Simulation summary

- InLaSe2 (Pmn21, No. 31): DFT-PBEsol lowest ω_opt(Γ) (< 0 if imaginary) 42.44 cm^-1
- Ag2SrBaSe3 (Cm, No. 8): N12 alloy formation enthalpy from the C2/m parent compounds Ba2Ag2Se3 and Sr2Ag2Se3 7.592 meV/atom
- AlGa2InO6 (R-3, No. 148): DFT-PBEsol lowest ω_opt(Γ) (< 0 if imaginary) 112.9 cm^-1, average electronic part of the relative permittivity 4.088, κl,avg (300 K) 7.472 W m-1 K-1, κL (⊥ c, 300 K) 7.899 W m-1 K-1, directionally averaged lattice thermal conductivity at 300 K without isotope scattering 7.486 W m-1 K-1, n∞ (orientational average) 2.022
- Al5PN2Sb2 (Imm2): DFT-HSE06 calculated VBM–CBM gap 0.00 eV
- ordered Mg0.5Zn0.5S (Cm, No. 8): DFT-r2SCAN ΔEf -1.32 eV/atom
- TaIrTiAl (F-43m): DFT-HSE06 (remark: not the ground state; without LO-TO splitting) top zone-centre optical mode 322 cm^-1
- Y2MgF8 (C2/m, No. 12), under uniaxial strain of +1.5% in the [010] direction: revPBE0 calculated VBM–CBM gap 10.48 eV
- Rh2RuCuTa8 (I4/mmm, No. 139): SOGGA11 average volume per atom 17.1 Å³ per atom